Simulation summary

WMo₃S₂Te₆ [Cm, monoclinic], neutral S-site vacancy (next to 3 Mo), vs. pure elements, 24 atoms/cell by rev-vdW-DF2 (remark: doubtful: it includes the strain energy of another functional's geometry) -> E_form 3.65 eV